Calculated properties

single Mo atom adsorbed on a pseudomorphic Pt bilayer on Ru(0001) by transition-state theory on RPBE with r²SCAN+rVV10's prefactor (remark: not checked against measurements; the adatom is metastable, as it's lower once it enters or rearranges the surface; functionals disagree on its spin; the added element's arrangement is assumed; only a scale, as the barrier is under 3 kT) => jump rate per path along the easiest diffusion direction at 250 °C 1.2e+11 s⁻¹, jump rate per path along the easiest diffusion direction at 400 °C 2.4e+11 s⁻¹
single ruthenium adatom on the (100) surface of copper with quarter-monolayer iodine coverage by transition-state theory on PBEsol with r²SCAN+rVV10's prefactor (remark: not checked against measurements; the added element's arrangement is assumed) => jump rate per path along the easiest diffusion direction at 25 °C 0.00088 s⁻¹, jump rate per path along the easiest diffusion direction at 100 °C 1.2 s⁻¹, jump rate per path along the easiest diffusion direction at 250 °C 4600 s⁻¹, jump rate per path along the easiest diffusion direction at 400 °C 450000 s⁻¹